DFT results

ScAl7N8 (Cm), Li on Sc's site, an ordered alloy / HSE06 / emission bandwidth at 300 K for electron capture by a center of charge -1 0.60 eV
hydroxylated monoclinic HfO2(-111), with 2.3 terminal OH and 2.3 bridging OH per nm², reaction O-H* + O-Ti(OiPr)3* → (O)2Ti(OiPr)2* + iPrOH (later ligand exchange; following O-H* + Ti(OiPr)4 → O-Ti(OiPr)3* + iPrOH; the grafted Ti is bonded to two O of the surface), 1.31 nm² cell / ωB97M-V//r2SCAN+rVV10 (remark: r2SCAN+rVV10 missed its lab check on barriers; a higher saddle may lie on the way; a lower path may exist) / activation barrier 1.55 eV / activation energy of the reverse reaction starting from the adsorbed products 0.02 eV / overall activation energy, largest rise from any state to a later one, with desorption included 3.03 eV
regular Si-Si bond decorated with 2 H near the Si(001)/Si4O5N2 interface, z = 0.1 Å into amorphous Si4O5N2, with z = 0 at interface 2 / HSE06 (remark: one site in one model; a lower state of another sort isn't counted; not checked against measurements) / binding energy (positive if bound) relative to 2 separate atoms of interstitial H 5.5 Å into the Si (Fermi level at the VBM of Si) 0.81 eV / binding energy (positive if bound) relative to 2 separate atoms of interstitial H 5.5 Å into the Si (Fermi level at mid-gap of Si) 1.94 eV / binding energy (positive if bound) relative to 2 separate atoms of interstitial H 5.5 Å into the Si (Fermi level at the CBM of Si) 1.89 eV
bixbyite In2O3 (Ia-3), Cd on In's site, charge 0, spin 1/2, on the In site with 6 O at a mean 2.19 Å, about C2 symmetry, nucleus: O with 3 In at 2.15 to 2.20 Å and 1 Cd at 2.25 Å, 2.82 Å from the atom with the most spin, mean of 2 alike / HSE06 / l = 1 component of the spin population in the atom's PAW sphere 0.137 electrons
the gas-phase protolysis TaH3Cp2 + HCl → TaH2Cp2Cl + H2 / r2SCAN-D4//ωB97X-D3(BJ) (remark: the same calculation in ωB97M-V missed its lab check on activation energies) / enthalpy of activation at 298 K (singlet pathway, from separated reactants) 62.9 kJ/mol
protonolysis reaction TiBr2Cl2(g) + HCl(g) → TiBrCl3(g) + HBr(g) / transition-state theory with Eckart tunneling on PBE0-D3(BJ)//ωB97X-D3(BJ) (remark: the same calculation in ωB97M-V missed its lab check on rates) / log₁₀ of the second-order rate constant (cm³ molecule⁻¹ s⁻¹) in the infinite-pressure limit at 100 °C -19.5 / log₁₀ of the second-order rate constant (cm³ molecule⁻¹ s⁻¹) in the infinite-pressure limit at 200 °C -18.1 / log₁₀ of the second-order rate constant (cm³ molecule⁻¹ s⁻¹) in the infinite-pressure limit at 300 °C -17.1 / log₁₀ of the second-order rate constant (cm³ molecule⁻¹ s⁻¹) in the infinite-pressure limit at 400 °C -16.4
wurtzite GaN (#186), (V_{N} + Sc_{Ga}) complex, Q = +2, S = 1/2, point group ~Cs / r2SCAN on HSE06 geometries / integrated spin density summed over all Ga sites 0.46 electrons / integrated spin density summed over all N sites 0.34 electrons / integrated spin density summed over all Sc sites 0.19 electrons
bare (10-10) facet of AlN, band of the symmetric C-H stretch of CH3 bonded to N (6 modes per cell) at the reacting site after the step Hf(NMe2)4 → Hf(NMe2)3* + NMe2*, lateral cell size 0.9 nm² / r2SCAN+rVV10 (remark: the product may have lower forms) / harmonic vibrational frequency of the band's lowest mode 2908 1/cm / maximum harmonic wavenumber among the band's modes 2977 1/cm / harmonic frequency (E ⊥ surface) 2926 1/cm / harmonic wavenumber for an electric field parallel to the surface 2935 1/cm